Within HSE06 on r²SCAN geometries, 3C-SiC:Ti (F-43m, [Ti] = 1.5×10²¹ cm⁻³, 3.12% of C sites) (neutral dopant in a 3m configuration, repeated periodically, cell clamped at the dopant-free r2SCAN lattice, SO coupling ignored) (remark: not checked against measurements) is found to have a calculated mean energy of the lowest Ti d level in the gap (above the valence band edge) of 1.27 eV, a calculated bottom of the lowest Ti d level in the gap (above the valence band edge) of 1.08 eV, a calculated top of the lowest Ti d level in the gap (above the valence band edge) of 1.42 eV, a filling of the lowest Ti d level in the gap of 100 % and a share on Ti of the lowest Ti d level in the gap of 45 %.